DFT (r2SCAN) run on near-interfacial C DB (three back bonds to Si) with added F in model 3 of a stack of SiO2 on {0001}-oriented 4H-SiC, 0.9 Å into the 4H-SiC from interface 2, the C face, (000-1), of 4H-SiC against SiO2 (remark: one site in one model; the site was built around H, so may be tight; a lower structure may be missing; not checked against measurements) finished: reaction energy ΔE for passivation with F2 molecules as the atom reservoir (ΔE < 0 if exothermic, EF at midgap in 4H-SiC) = -2.80 eV, ΔE_pass for HF → 1/2 H2 passivation (exothermic < 0), EF at midgap of 4H-SiC = 0.02 eV
HISS run on dangling bond on nitrogen bridging two silicon atoms, with fluorine introduced, near the interface of a Si3N4 film on (001)-oriented Si, 0.4 Å into the amorphous Si3N4 from interface 1 (remark: one site in one model; the defect moves or rebonds away from this site; the site was built around H, so may be tight; a lower structure may be missing; its depth differs with its charge; not checked against measurements) finished: ΔE_rxn for passivation (ref. molecular F2, EF at Si midgap, neg. = exothermic) = 0.14 eV, passivation energy with HF, releasing 1/2 H2 (negative if exothermic, Fermi level at Si midgap) = 3.18 eV